Calculated properties

CaZrO$_{3}$ (calcium zirconate) (Cmcm), (010) slab, thickness t = 10.3 Å by TASK → VBM depth below vacuum 2.8 eV
Sr$_{2}$CuAsO (P2$_{1}$/m) by SOGGA11 → effective mass of electrons 0.20 m_0